DFT results

Task: estimate the PBE0-D3(BJ)//ωB97X-D3(BJ) result for the gas-phase dissociative ionization e⁻ + CH2ClCH2Cl → CH2Cl⁺ + CH2Cl + 2 e⁻ (parent molecule: 1,2-dichloroethane).
Answer: thermodynamic threshold (T = 0 K) 12.39 eV